{"compound": "CoNi2Fe", "space_group": "P4/mmm", "method": "EAM (force field)", "arithmetic mean of the Voigt and Reuss shear moduli [GPa]": 63.56, "VRH Young's modulus [GPa]": 168.4, "highest Gamma-point phonon wavenumber of the calculated cell [cm-1]": 310.8, "energy of mixing ΔE_mix (reference states: Ni3Fe and Co3Fe, both in space group Pm-3m) [meV/atom]": 0.562, "νH": 0.325, "longitudinal sound velocity vl (polycrystalline) [km s⁻¹]": 5.326}